{"compound": "InGaZnO4 with an amorphous structure", "system": "Zn atom (bonded to 4 O; 3.98 Å from the defect) at an O vacancy holding two H (charge 0; as two H on metals; the missing O was bonded to 2 Ga and 1 Zn; nearest metals Ga at 1.7 Å, Ga at 1.9 Å, Zn at 2.0 Å, Zn at 3.8 Å and In at 3.9 Å)", "method": "HSE06 on r2SCAN geometries", "remark": "such values missed their lab check; a learned potential made the glass", "QCC C_Q for Zn-67 [MHz]": -12.5}